1. amorphous SiO2 surface with an OH density of 4.1 nm⁻², tricarbonyl(2,3-dimethylbutadiene)ruthenium adsorbed on a full inhibitor layer of butylphosphonic acid (bound by BuPO3H2 + OH* → PC4H10O3* + H2O; 3.4 per nm²), cell footprint 1.45 nm², gas pressure set to 10 Pa: transition-state theory on rev-vdW-DF2//r2SCAN+rVV10 (remark: not checked against measurements; one patch of a glass that a learned potential made; the slab has a lower form; with estimated vibrations) common logarithm of the fraction of sites occupied by the intact molecule at equilibrium at 250 °C, disregarding reactions -9.9